Simulation summary

crystal & symmetry & system & method & remark & incompressibility [GPa] & experiment \\
\hline
Si$_3$Sb$_4$ & No. 176 & - & PET-OMat-S (machine-learned potential) & - & 34 & - \\
WSi$_3$O$_8$ & No. 12 & - & DFT-PBE & - & 263 & - \\
Cd$_2$AsCl & No. 156 & - & PET-OMAD-S+D3(BJ) (machine-learned potential) & - & 31 & - \\
GaP & - & at 4 GPa & PET-OMat-S+D3(BJ) (machine-learned potential) & - & 99 & GaP (F-43m) at ambient pressure: bulk modulus 89.3 GPa \\
SnC & Fm-3m & - & DFT-PBEsol & - & 151 & - \\
PbSi5 & P3m1 & - & DFT (r2SCAN) & - & 75 & - \\
PbYGaO$_4$ & No. 107 & - & MACE-MPA-0+D3(BJ) (machine-learned potential) & - & 138 & - \\
ZrV3Si8 & C222 & - & SevenNet-l3i5 (machine-learned potential) & - & 161 & - \\
γ-Fe & - & - & DFT-PBE & not the ground state & 205 & bulk modulus 127 GPa (fcc, zero-pressure value from linear pressure fit, synchrotron X-ray diffraction) \\
Eu$_3$Pd$_4$In$_4$ & No. 217 & - & MACE-MPA-0 (machine-learned potential) & - & 63 & - \\
HfWZn$_6$ & No. 123 & - & PET-OMat-S (machine-learned potential) & - & 131 & - \\
Ge$_7$Se$_6$Te & No. 12 & - & DFT (LDA) & - & 68 & - \\
ordered AlTa$_{0.5}$Nb$_{0.5}$O$_4$ & No. 8 & - & WC & - & 185 & - \\
TiSnTe$_4$ & No. 74 & - & MACE-MPA-0 (machine-learned potential) & - & 19 & - \\
rock salt ZrC & No. 225 & - & DFT-PBEsol & - & 239 & bulk modulus 223 GPa (cubic, polycrystal, 293 K) \\
ordered In$_{0.25}$Sc$_{0.5}$Al$_{0.25}$N & No. 10 & - & PET-OMAD-S (machine-learned potential) & - & 207 & - \\